Simulation summary

compound, symmetry, system, theory, remark, result
Ru₂CoNi₃Al₆, P4mm, -, DFT-PBEsol, -, density of states N(E) averaged over approximately E_F ± 0.4 eV 0.450 states/eV per atom
Sc₆Pd₅In, C2/m, "neutral Pd vacancy (VPd) (site 3 of 3), 24-site supercell", DFT-PBEsol, -, density of states N(E) averaged over approximately E_F ± 0.4 eV 0.769 states/eV per atom
Li₃Ca₃Zn₅Sn, Imm2, -, AM05, -, density of states N(E) averaged over approximately E_F ± 0.4 eV 0.476 states/eV per atom
PtPd₄Ni₄, I4/mmm, "neutral O interstitial (Oᵢ), 27-site supercell", DFT (LDA), -, density of states N(E) averaged over approximately E_F ± 0.4 eV 1.540 states/eV per atom; degree of spin polarisation around E_F -47.88 %; M_tot per cell 13.83 μ_B; maximum atom-resolved spin moment 0.788 μ_B
In₂AlN₂As, P3m1, "neutral In vacancy (VIn) (4-fold site), 24-site supercell", DFT (LDA), -, density of states N(E) averaged over approximately E_F ± 0.4 eV 0.376 states/eV per atom
Mn4CuAl5, P4/mmm, "neutral Cu vacancy, 40-atom cell", N12, -, density of states N(E) averaged over approximately E_F ± 0.4 eV 0.580 states/eV per atom; degree of spin polarisation around E_F -29.48 %; M_tot per cell 36.16 μ_B; maximum atom-resolved spin moment 2.309 μ_B
La₃In₅, Cmcm, "Ge incorporated on the In sublattice (GeIn) (site 3 of 3), 1/20 substitution", DFT-PBEsol, -, density of states N(E) averaged over approximately E_F ± 0.4 eV 0.714 states/eV per atom
Hf₄AlC₂Te, P6̄m2, "neutral Hf vacancy (VHf) (site 1 of 2), 32-site supercell", DFT-HSE06, -, density of states N(E) averaged over approximately E_F ± 0.4 eV 0.249 states/eV per atom
Sr₂Pd₄P₃Sb, P4̄m2, "neutral Pd vacancy (VPd) (site 3 of 3), 30-site supercell", DFT-PBEsol, -, density of states N(E) averaged over approximately E_F ± 0.4 eV 0.476 states/eV per atom
Sc₆N₅, C2/m, "neutral N vacancy (VN) (site 3 of 3), 33-site supercell", DFT-r2SCAN, -, density of states N(E) averaged over approximately E_F ± 0.4 eV 0.271 states/eV per atom
LaRhPd₂Al₄, R3̄m, -, WC, -, density of states N(E) averaged over approximately E_F ± 0.4 eV 0.491 states/eV per atom
Ni5Ag3, Cmmm, -, vdW-DF-C09, -, density of states N(E) averaged over approximately E_F ± 0.4 eV 1.492 states/eV per atom; degree of spin polarisation around E_F -46.66 %; maximum atom-resolved spin moment 0.475 μ_B
VNbCSn, P6̄m2, -, rev-vdW-DF2, -, density of states N(E) averaged over approximately E_F ± 0.4 eV 0.664 states/eV per atom
ScPtGa, P6̄m2, "neutral Ga vacancy (VGa), 36-site supercell", DFT-r2SCAN, "doubtful: the cells may differ in a second way, such as a distortion that only some of them made, so their differences needn't come from the stated change", density of states N(E) averaged over approximately E_F ± 0.4 eV 0.541 states/eV per atom
L10 VIr, P4/mmm, "Ta substituting for V, 1 in 16", r2SCAN+SOC, -, density of states N(E) averaged over approximately E_F ± 0.4 eV 1.002 states/eV per atom
SrCa2Ga2, P4/mbm, -, MS1, doubtful, density of states N(E) averaged over approximately E_F ± 0.4 eV 0.725 states/eV per atom